When Pnma PtGe(101) on P63/mmc MnTe(0001) is calculated with r2SCAN+rVV10 with HSE06 band edges (remark: this method failed a lab check: a barrier's change between two metals on one substrate), the ΦBn is 0.613 eV and the ΦBp is 0.452 eV.
When Ca on InP(001) is calculated with r2SCAN with HSE06 band edges (remark: this method failed a lab check: a barrier's change between two contacts on one III–V crystal; this method failed a lab check: a barrier's change between two nitrides or other such compounds on Si or Ge), the ΦBn is -0.191 eV and the ΦBp is 1.53 eV.